Calculated properties

With TASK, we obtain for C_Si + H near the 4H-SiC/SiO₂ interface (polar faces) (3.8 Å into the 4H-SiC from interface 2, the C face, (000-1), of 4H-SiC against SiO2) (remark: one site in one model; the passivant doesn't stay bonded at the defect; the same calculation in HSE06 missed its lab check) an ε(+1/0) − E_VBM, 4H-SiC of 1.20 eV and an ε(0/-1) − E_VBM, 4H-SiC of 2.44 eV.